Calculated properties

| Formula | Symmetry | System | Theory | Remark | Result |
|---|---|---|---|---|---|
| otherwise pristine 2×1-reconstructed silicon (001) surface | - | band of the twist of SiH2 bonded to two Ge (one mode per cell) at the reacting site before the step SiH2* → SiH* + H* (bridging neighbouring atoms of two dimers in one row (Ge and Ge)), 2.4 nm² surface cell | r2SCAN+rVV10 | not checked against measurements | infrared intensity per cell for polarization perpendicular to the surface 0.0 km/mol |
| unsaturated bond on a Ga atom bonded to three N atoms, close to the interface of SiO<sub>2</sub> on the polar faces of GaN | - | 0.7 Å into the GaN from interface 1, the Ga face, (0001), of GaN against SiO2, total charge 0, reaction: among the atoms of Ga-F + H2O, a step that breaks Ga-O, Ga-F and O-H and forms Ga-O, Ga-O and F-H | RPBE | one path at one site in one model; an end point may not be fully relaxed; may include a change elsewhere in the stack; the path dips below its end; not checked against measurements | E<sub>FS</sub> relative to isolated neutral passivated site + H<sub>2</sub>O(g) 0.51 eV |
| amorphous oxide of In and Zn in the atomic ratio 1:5 | - | O atom (of a hydroxyl; neighbours Zn at 2.04 Å (which has 4 O), Zn at 2.13 Å (4 O), Zn at 2.17 Å (5 O); H at 0.975 Å; 0.97 Å from the defect) at interstitial H (charge +1; as a hydroxyl; nearest metals Zn at 2.4 Å, Zn at 2.4 Å, Zn at 2.5 Å, Zn at 2.8 Å and Zn at 2.8 Å), spectrum broadened by 1 eV, photon energies calibrated using the experimental ZnO peak | LAK with a full core hole on r2SCAN geometries | not checked against measurements; a learned potential made the glass | O K-edge absorption intensity at the top of peak 1 of 3 (as a cross section) 1.49 Mb; cross section at the 2nd of 3 maxima in the O K-edge NEXAFS 0.90 Mb; O K-edge XANES peak cross-section (peak 3 of 3) 0.51 Mb |
| hydroxylated monoclinic HfO2(-111), with 2.3 terminal OH and 2.3 bridging OH per nm² | - | band of the bend of OH bonded to two Hf (the higher in wavenumber of 2 such; 2 modes per cell) at the reacting site after the step O-H* + MoOCl4 → O-MoOCl3* + HCl, 1.3 nm² cell | r2SCAN+rVV10 | such values missed their lab check in r2SCAN+rVV10; other bonds also changed, which the equation doesn't show; the product may have lower forms | intensity-weighted average harmonic wavenumber 978 1/cm; harmonic vibrational frequency upon H-to-D isotopic substitution 718 1/cm |
| P42/nmc tetragonal ZrO<sub>2</sub>, Mg on 6.25% of cation sites, compensating O vacancies on 3.12% of O sites | - | epitaxially strained to the (111) plane of the polar phase at 0% biaxial strain, in its own lowest-energy orientation, single Zr<sub>30</sub>Mg<sub>2</sub>O<sub>62</sub> SQS | HSE06 on r2SCAN+rVV10 geometries | the same calculation in r2SCAN+rVV10 missed its lab check | ΔE relative to the polar Pca2_1 film -6.1 meV per formula unit |
| grain boundary diffusion of Bi along the Σ3(111)[1-10] symmetric tilt boundary of fcc Cu | - | - | RPBE | the same calculation in r2SCAN missed its lab check | activation energy for migration of the Bi–vacancy pair on Cu sites along [1-10] 0.75 eV; activation energy for migration of the Bi–vacancy pair on Cu sites along [11-2] 0.75 eV |
| monoclinic ZrO2 | P21/c | Ga on Zr's site next to a vacancy of O, charge -2, spin 1/2, on the O site with 3 Zr at a mean 2.09 Å, about C1 symmetry, nucleus: Zr with 7 O at 2.09 to 2.27 Å, 3.36 Å from the atom with the most spin | r2SCAN on HSE06 geometries | - | local spin population from Voronoi analysis 0.087 electrons |
| GaAs (gallium arsenide) | F-43m, no. 216 | Be_Ga at the Ga core of the Frank partial bounding an intrinsic stacking fault, (111) stacking fault bounded by a 1/3⟨111⟩ partial running along ⟨110⟩, minimum-energy core found, linear defect density 1 per 16.0 Å | HSE06 on r2SCAN geometries | not checked against measurements | stable q (core site, E<sub>F</sub> − E<sub>V</sub> = E<sub>g</sub>/2) -1 e; equilibrium charge state q in the bulk for E<sub>F</sub> = E<sub>VBM</sub> + E<sub>g</sub>/2 -1 e |